Calculated properties

Compound  System  Theory  Remark  Result
a bilayer of GaSe-type GaInTe2 (Te-In-Ga-Te from the bottom) on GaSe-type GaInTe2 (Te-Ga-In-Te from the bottom) sliding from AbbA BccB to AbbA CaaC stacking  sites lettered from the bottom, anions in capitals  HSE06-D3(BJ) on r2SCAN+rVV10 geometries  not checked against measurements  change in the vacuum-to-vacuum electric potential difference, top minus bottom 52.9 mV; 2D ferroelectric polarization (half the magnitude of the out-of-plane dipole change per area on switching) 0.234 pC/m
Ge(100)-(2×1), with one H on each dimer atom  etch step (*Ge)2GeF2 + HF(g) + NH3(g) → (*Ge)GeF3 + *GeH + NH3(g) (HF breaking the Ge-Ge back bond, with NH3 as the proton's relay; once the site has reacted with 1 HF), 1.28 nm² cell  RPBE//r2SCAN+rVV10  not checked against measurements  pre-reaction coadsorption energy of the two molecules (negative values indicate binding) -0.32 eV; net energy change from isolated reactants to isolated products 0.29 eV; relative energy of the adsorbed product state (separated reactants = 0) 0.34 eV; energy required to desorb the volatile reaction product -0.04 eV
second TS of F⁻-induced Si–O bond scission in aqueous Si(GeH3)3-OH (a molecular model of SiGe)  3 further explicit waters, etchant at 1 mol/L, associative path; at this point: Si-O breaks and 2 H transfers  ωB97M-V/SMD//B3LYP-D4  -  Si-O Wiberg bond order (bond to the leaving group) 0.14; intrinsic atomic orbital (IAO) charge on the Si center 0.66 e; partial charge on the leaving oxygen from intrinsic atomic orbital analysis -0.81 e
O interstitial near the amorphous Al2O3/amorphous InGa3Zn2O8 interface  1.9 Å into the amorphous InGa3Zn2O8 from interface 1, bonded to 2 Ga + 1 Zn at charge +1, bonded to 1 Ga + 1 In + 1 Zn at charge -2  HSE06  one site in one model; the defect moves or rebonds away from this site  spin-only total magnetic moment of the supercell, charge state +1 1 Bohr magnetons; shortest bond distance from the O atom, to a neighbouring Ga, charge state +1 1.849 angstrom; intrinsic atomic orbital (IAO) partial charge of O in charge state +1 -0.91 e; maximum on-site spin moment from Hirshfeld partitioning, on O, charge state +1 0.50 Bohr magnetons